Computed values

crystal	symmetry	theory	remark	energy of formation [eV per atom]
CaCo2N2	I4/mcm, #140	r2SCAN+rVV10	-	-0.33
Si3Ti2V	Amm2, #38	r²SCAN	-	-0.49
CaSn2Se3	C2/m	HSE06	doubtful: it includes the strain energy of another functional's geometry	-0.98
CHfTeZr	P-3m1, #164	PBEsol	-	-0.97